{"formula": "Sr2CaSbBO3", "sg": "P63/m", "xc": "r2SCAN", "mean atomic volume [Å3/atom]": 20.3}
{"formula": "Na3Bi2O6", "sg": "P2/c", "xc": "r2SCANh", "magnetic moment [μ_B/atom]": 0.00}